CoAgCu in C2/m, monoclinic, neutral Co-site vacancy, 36-atom supercell, elemental reference states; DFT (PBEsol); defect formation energy 1.0 eV
Sc6HfZr in Pmm2, orthorhombic; r2SCAN meta-GGA; density 4.651 g/cm³; mean distance to the nearest neighbour 3.178 Å; lattice constant a 5.118 Å; lattice constant b 6.587 Å; lattice constant c 5.713 Å; mean distance from Zr to its 12 nearest neighbours 3.243 Å